DFT results

Ru-Al-Sn compound Ru$_4$Al$_3$Sn in Im$\bar{3}$m; WC (remark: doubtful: it includes the strain energy of another functional's geometry); ΔH$_{mix}$ relative to RuAl (Pm$\bar{3}$m) and RuSn (Pm$\bar{3}$m): 7.192 meV atom⁻¹